When CuAl3As2Se2 [P-4m2] is calculated with PBEsol, the B0 is 73 GPa.
When ordered Mg0.5Hg0.5Te [P-4m2, no. 115] ((001) biaxial strain, ε = -1%) is calculated with PBEsol, the volume is 33.7 Å3/atom.
When LaPdMnGe2 [I-4m2, no. 119] ((110) biaxial strain, ε = +2%) is calculated with GAM, the volume is 20.7 Å3/atom.
We ran r2SCAN+D3(BJ) on ordered KBaAs0.5P0.5 [P-4m2, no. 115] and found that its ΔHf is -0.93 eV atom⁻¹.
We ran r2SCAN on WPtAl2 [P4/mmm, no. 123] and found that its volume is 14.6 Å3/atom.
When Sc4Sb3Se [Pm-3m] is calculated with PET-OMAD-S (machine-learned potential), the volume is 23.3 Å3/atom.
We ran MACE-MPA-0 (machine-learned potential) on MnWO4 (manganese tungsten oxide) [P-1, no. 2] (same cell size and shape as CuWO4) and found that its wavenumber of the lowest-lying optical phonon at the Brillouin zone centre (negative if imaginary) is 93.23 cm-1.
When ScInGa2N4 [C2/m] (on the lattice of ScInAl2N4) is calculated with HSE06, the calculated Eg^dir is 3.320 eV.